First-principles data

rev-vdW-DF2 predicts that an ordered monolayer of the sulfonic acid C10H5F17O3S (R-SO3H → RSO3* + ½ H2, R = 1H,1H,2H,2H-perfluorodecyl) on clean aluminum (111) surface (coverage 2.9 molecules nm⁻², 1 per surface cell) (remark: not checked against measurements) has a work function of the bare surface of 4.24 eV.